Task: estimate the HSE06 result for a complex of carbon replacing oxygen and titanium replacing hafnium in baddeleyite-type HfO$_2$ (charge +1, spin 1/2, on the O site with 3 Hf at a mean 2.08 Å, about C1 symmetry, nucleus: Hf with 6 O at 2.03 to 2.24 Å and 1 C at 2.68 Å, 2.68 Å from the atom with the most spin) (remark: this charge is never the stable one).
Answer: net spin on the atom (in its Voronoi cell) 0.016 electrons, net p spin on the atom (in its PAW sphere) 0.001 electrons and net d spin on the atom (in its PAW sphere) 0.008 electrons

Task: estimate the HSE06 result for a complex of aluminum replacing silicon and antisite carbon on the silicon sublattice in 4H-SiC (4H polytype, charge 0, spin 1/2, on the quasi-cubic site of Si and the quasi-cubic site of Si, about C1 symmetry, nucleus: Si with 4 C at 1.87 to 1.94 Å, 1.94 Å from the atom with the most spin).
Answer: net spin on the atom (in its Voronoi cell) 0.006 electrons, net s spin on the atom (in its PAW sphere) -0.003 electrons and net d spin on the atom (in its PAW sphere) 0.009 electrons

Task: estimate the HSE06 result for technetium replacing titanium in rutile TiO$_2$ (charge +1, spin 1, about C2 symmetry, nucleus: Ti with 6 O at 1.93 to 1.99 Å, 3.58 Å from the atom with the most spin, mean of 2 alike).
Answer: net spin on the atom (in its Voronoi cell) 0.012 electrons, net s spin on the atom (in its PAW sphere) 0.001 electrons, net p spin on the atom (in its PAW sphere) 0.001 electrons and net d spin on the atom (in its PAW sphere) 0.011 electrons

Task: estimate the r²SCAN on HSE06 geometries result for a complex of lithium replacing aluminum and titanium replacing aluminum in wurtzite AlN in P6$_3$mc (charge +1, spin 1, about C1 symmetry, nucleus: Ti with 4 N at 1.84 to 1.94 Å, part of the defect, 5.0 Å from the atom with the most spin) (remark: the ground state is unsure).
Answer: net spin on the atom (in its Voronoi cell) 0.002 electrons